With r2SCAN with HSE06's shift, we obtain for glassy TiO₂ (remark: a learned potential made the glass) a calculated Tauc optical gap of 3.94 eV and a refractive index at 633 nm of 2.464.
Calculations on glassy In₁₁Se₈₉ with r2SCAN+rVV10 (remark: a learned potential made the glass) yield a mass per unit volume of 4.553 g/cm3, a mean coordination number (MCN) of 2.42 and a formation energy E_f of -0.0696 eV/atom.
Calculations on amorphous Si50Ca40P10 oxide with r2SCAN with HSE06's shift (remark: a learned potential made the glass) yield a calculated Tauc optical gap of 6.62 eV and a refractive index at 633 nm of 1.606.
With r2SCAN+rVV10, we obtain for glassy Si₀.₇₈B₀.₂₂OxNy (N/(N+O) = 0.45) (remark: a learned potential made the glass) a mass per unit volume of 2.519 g/cm3, a modulus of elasticity of 123 GPa, an average cation CN of 3.74, an average nearest-neighbor bond length of 1.638 Å and a formation energy E_f of -1.93 eV/atom.
Calculations on melt-quenched amorphous Co₇₆Y₂₄ with DFT (r2SCAN) (remark: a learned potential made the glass) yield a mass per unit volume of 7.072 g/cm3, a mean coordination number (MCN) of 11.9, an average nearest-neighbor bond length of 2.763 Å and a formation energy E_f of 0.00934 eV/atom.
With DFT (r2SCAN), we obtain for amorphous Sn33Zn30Zr23Hf14 oxide (remark: a learned potential made the glass) an ε(0) of 17.8.
Calculations on melt-quenched amorphous Al14.3Hf12.4La10.9O62.5 with r2SCAN+rVV10 (remark: a learned potential made the glass) yield a mass per unit volume of 6.419 g/cm3, a modulus of elasticity of 114 GPa, an average cation CN of 5.82, an average nearest-neighbor bond length of 2.160 Å and a formation energy E_f of -3.57 eV/atom.
With DFT (r2SCAN), we obtain for glassy Zn₀.₅₉Ga₀.₄₁O₁.₂₀₅ (remark: a learned potential made the glass) an ε(0) of 11.4.
Calculations on glassy Sn₀.₅₈Ga₀.₂₂Al₀.₂O₁.₇₉ with DFT (r2SCAN) (remark: a learned potential made the glass) yield an ε(0) of 13.6.
With r2SCAN with HSE06's shift, we obtain for glassy Ta₀.₅₄Ba₀.₂₅Zr₀.₂₁O₂.₀₂ (remark: a learned potential made the glass) a calculated Tauc optical gap of 5.06 eV and a refractive index at 633 nm of 1.986.
With DFT (r2SCAN), we obtain for amorphous Zr41Hf32La27 oxide (remark: a learned potential made the glass) an ε(0) of 23.7.
With r2SCAN with HSE06's shift, we obtain for glassy Zn₀.₇₇W₀.₁₄Ga₀.₀₉O₁.₃₂₅ (remark: a learned potential made the glass) a refractive index at 633 nm of 2.030.